Computed values

We ran r²SCAN+rVV10 on Li2ZnBr4 in Pmn21 and found that its formation energy ΔEcp relative to the most competing phases is 13 meV per atom.

When Hf3Nb3H in Pmm2 is calculated with r2SCAN meta-GGA, the formation energy ΔEcp relative to the most competing phases is 69 meV per atom and the DOS at the Fermi level is 1.11 per eV per atom.

We ran r2SCAN meta-GGA on SnSbTe in P4/nmm and found that its formation energy ΔEcp relative to the most competing phases is 44 meV per atom and its DOS at the Fermi level is 0.17 per eV per atom.

When Li2PdH3 in Immm is calculated with r2SCAN meta-GGA, the formation energy ΔEcp relative to the most competing phases is 16 meV per atom.

We ran r2SCAN meta-GGA on CaRuB in P4/nmm and found that its formation energy ΔEcp relative to the most competing phases is -10 meV per atom and its DOS at the Fermi level is 0.55 per eV per atom.

We ran r²SCAN+rVV10 on K2BaAu3Sb3 in P63/mcm and found that its formation energy ΔEcp relative to the most competing phases is 29 meV per atom.

We ran r2SCAN meta-GGA on CsNbN2 in I-42d and found that its formation energy ΔEcp relative to the most competing phases is -239 meV per atom.

We ran HSE06 hybrid DFT on KBaInAs2 in Ima2 and found that its formation energy ΔEcp relative to the most competing phases is 14 meV per atom.

When MgIn2Si2O8 in P2_1/c is calculated with r2SCAN meta-GGA, the formation energy ΔEcp relative to the most competing phases is 31 meV per atom.

When LaAcAl2O6 in P4/mmm is calculated with r2SCAN meta-GGA, the formation energy ΔEcp relative to the most competing phases is 5 meV per atom.

We ran r2SCAN meta-GGA on Na2MgIn4 in I4/mmm and found that its formation energy ΔEcp relative to the most competing phases is 34 meV per atom.

When Zr6IrPb2 in P-62m is calculated with r2SCAN meta-GGA, the formation energy ΔEcp relative to the most competing phases is -5 meV per atom.

When Li2ZnAl2O5 in P2_1 is calculated with r2SCAN meta-GGA, the formation energy ΔEcp relative to the most competing phases is 23 meV per atom.

When Lu3MgN in Pm-3m is calculated with r²SCAN+rVV10, the formation energy ΔEcp relative to the most competing phases is 36 meV per atom and the DOS at the Fermi level is 0.73 per eV per atom.

When K3Nb2Cl15 in C2 is calculated with r²SCAN+rVV10, the formation energy ΔEcp relative to the most competing phases is 30 meV per atom.

When Hg2GeS4 in I-42m is calculated with r2SCAN meta-GGA, the formation energy ΔEcp relative to the most competing phases is 11 meV per atom.

When MgBe2Cl6 in C2 is calculated with r²SCAN+rVV10, the formation energy ΔEcp relative to the most competing phases is 48 meV per atom.

When ZrZnGa2 in P4/mmm is calculated with r2SCAN meta-GGA, the formation energy ΔEcp relative to the most competing phases is -13 meV per atom and the DOS at the Fermi level is 0.22 per eV per atom.

When Li2CaBeN2 in P-42_1m is calculated with r2SCAN meta-GGA, the formation energy ΔEcp relative to the most competing phases is 41 meV per atom.

When K3AuSn4 in Pmmn is calculated with r²SCAN+rVV10, the formation energy ΔEcp relative to the most competing phases is -21 meV per atom.

We ran r2SCAN meta-GGA on Cs2CaSnO4 in P2_1/m and found that its formation energy ΔEcp relative to the most competing phases is 32 meV per atom.

When LuYSb2 in R-3m is calculated with r2SCAN meta-GGA, the formation energy ΔEcp relative to the most competing phases is 1 meV per atom.

We ran r²SCAN+rVV10 on LiClF2 in C2/m and found that its formation energy ΔEcp relative to the most competing phases is 94 meV per atom.

When MgZrH4 in P4/mmm is calculated with r2SCAN meta-GGA, the formation energy ΔEcp relative to the most competing phases is 52 meV per atom and the DOS at the Fermi level is 0.19 per eV per atom.